At the HSE06@PBE level, monoclinic SnGeSi4N8 (Pm) (+0.5% uniaxial strain parallel to [100]) shows a calculated bandgap of 4.27 eV. At the HSE06 level, tetragonal AgCaTeF (P4/nmm) (+1% [001] uniaxial strain, lateral dimensions fixed) shows a calculated bandgap of 2.11 eV. At the PBEsol level, rhombohedral MgCN2 (R-3m) ((11-20) in-plane biaxial strain of -1%) (remark: doubtful) shows an electron band mass of 0.96 mₑ. At the PET-OMAD-S (machine-learned potential) level, Ag3TlGa2S6 (I-4) shows a VRH shear modulus G of 18.18 GPa, a VRH-averaged elastic modulus E of 49.77 GPa, a c11 of 79.65 GPa, a c12 of 57.67 GPa, a c13 of 55.26 GPa and a c33 of 74.16 GPa. According to rev-vdW-DF2, rhombohedral TiNBr (R-3m) ((0001) in-plane biaxial strain of -0.75%) has an electron band mass of 1.34 mₑ. At the r2SCAN level, cubic Fe15Pd (Pm-3m) shows an electronic DOS in a window of about ±0.4 eV centered on the Fermi energy of 0.676 states/eV per atom, a DOS spin polarization near EF of -61.27 % and a max. atomic spin moment ms of 2.824 μB. At the MACE-MPA-0 (machine-learned potential) level, hexagonal Zn12TaHfY2 (P-6m2) shows a c44 of 40.28 GPa, a Poisson's ratio (Voigt–Reuss–Hill average) of 0.317, a polycrystalline longitudinal sound velocity of 3.931 km/s, a polycrystalline shear wave velocity of 2.037 km/s and a Debye temperature derived from elastic moduli of 264.9 K. At the HISS level, MnGa2Al6 (P-62m) (P-62m order with 0% unlike pairs) shows a calculated bandgap of 0.00 eV.